Calculated properties

According to SevenNet-0 (machine-learned potential), SrAg2Se2 in P-3m1 has a lowest optical phonon at the zone centre (negative if imaginary) of 48.57 cm⁻¹.